With r²SCAN+rVV10, we obtain for the reaction Si-CH3 + HF → Si-F + CH4 of one molecule with one Si-CH3 bond in a-SiC:H with 42 at.% H (modeled as Si<sub>40</sub>C<sub>44</sub>H<sub>60</sub>) (at one 1.88 Å bond picked as typical, with the attacked Si bonded to 4 C, and the leaving C to 3 H and 1 Si at angles of 106°, 108° and 120° to the bond, in the product) (remark: the glass is a bond-switching model) a Si(attacked)–F(molecule) distance of 1.63 Å.